{"formula": "TaNbFe2B2", "sg": "Amm2", "case": "Ru substituting for Fe (next to 1 B, 4 Fe, 1 Nb and 4 Ta), 1 in 10", "xc": "PET-OMat-S (machine-learned potential)", "energy of substitution [eV]": -0.03}
{"formula": "Mg4IrZn", "sg": "I4/m", "case": "Au substituting for Ir, 1 in 10", "xc": "rev-vdW-DF2", "remark": "doubtful: it includes the strain energy of another functional's geometry", "energy of substitution [eV]": -0.05}
{"formula": "CsRbBr2F2", "sg": "I4mm", "case": "K substituting for Rb, 1 in 5", "xc": "PET-OMat-S+D3(BJ) (machine-learned potential)", "energy of substitution [eV]": 0.05}
{"formula": "Ca2Au3Ga4Al", "sg": "#21", "case": "germanium incorporated on the gallium sublattice (Ge_{Ga}) (site 2 of 3), substitution level 1/12", "xc": "r²SCAN", "energy of substitution [eV]": 0.41}
{"formula": "SrAgO2", "sg": "#123", "case": "copper incorporated on the silver sublattice (Cu_{Ag}), substitution level 1/8", "xc": "GGA-PBEsol", "energy of substitution [eV]": -0.89}
{"formula": "ZrSn2Se6", "case": "antimony incorporated on the selenium sublattice (Sb_{Se}) in a sheet, substitution level 1/24", "xc": "HSE", "energy of substitution [eV]": 1.67}
{"formula": "MgScAg2F7", "sg": "Imm2", "case": "Cl substituting for F (site 1 of 6), 1 in 28", "xc": "GGA-PBEsol", "energy of substitution [eV]": 1.84}
{"formula": "GaS", "sg": "R-3m", "case": "Sc substituting for Ga, 1 in 14", "xc": "HSE06+D3(BJ)", "remark": "doubtful: it includes the strain energy of another functional's geometry", "energy of substitution [eV]": -1.35}
{"formula": "YAu2Al4Si", "sg": "P4/nmm", "case": "Pt substituting for Au (5-fold site), 1 in 8", "xc": "vdW-DF-cx", "remark": "doubtful: it includes the strain energy of another functional's geometry", "energy of substitution [eV]": -1.37}
{"formula": "Mg2LaTaN4", "sg": "#31", "case": "arsenic incorporated on the nitrogen sublattice (As_{N}) (site 1 of 3), substitution level 1/16", "xc": "PET-MAD-S 1.6 (machine-learned potential)", "energy of substitution [eV]": 1.55}
{"formula": "MoAl5", "sg": "#182", "case": "manganese incorporated on the molybdenum sublattice (Mn_{Mo}), substitution level 1/6", "xc": "MS-B86bl", "remark": "doubtful: it includes the strain energy of another functional's geometry", "energy of substitution [eV]": 1.11}
{"formula": "ScZr3Co8", "sg": "#160", "case": "lutetium incorporated on the scandium sublattice (Lu_{Sc}), substitution level 1/4", "xc": "r²SCAN", "energy of substitution [eV]": 0.34}
{"formula": "LaY2Pd9", "sg": "#123", "case": "copper incorporated on the palladium sublattice (Cu_{Pd}) (site 2 of 4), substitution level 1/18", "xc": "GGA-PBEsol", "energy of substitution [eV]": 0.49}
{"formula": "SnZrNb2S8", "sg": "#156", "case": "aluminum incorporated on the tin sublattice (Al_{Sn}), substitution level 1/4", "xc": "rVV10", "energy of substitution [eV]": -1.28}
{"formula": "alpha-tungsten carbide", "case": "lead incorporated on the tungsten sublattice (Pb_{W}), substitution level 1/18", "xc": "optB88-vdW", "remark": "doubtful: it includes the strain energy of another functional's geometry", "energy of substitution [eV]": 8.64}
{"formula": "Mn2CoAl", "sg": "#216", "case": "gallium incorporated on the manganese sublattice (Ga_{Mn}) (next to 4 Co and 4 Mn), substitution level 1/16", "xc": "vdW-DF-cx", "remark": "doubtful: it includes the strain energy of another functional's geometry", "energy of substitution [eV]": -1.08}